{"formula": "B adatom on W(100)", "xc": "r²SCAN+rVV10", "remark": "the slab's magnetism may be an artefact", "shortest adatom–W bond length at the saddle point of the hop with the lowest activation energy [Å]": 2.08, "adatom z coordinate at the saddle point of the easiest hop, with the clean surface's topmost atom at z = 0 [Å]": 0.38, "Bader charge in the transition state (TS) of the easiest hop [e]": -0.82, "absolute Hirshfeld spin moment of the adatom at the saddle point of the easiest hop [Bohr magnetons]": 0.00}